revPBE run on K2CuGa3Se6 (C2/c, #15) finished: E_f = -0.78 eV per atom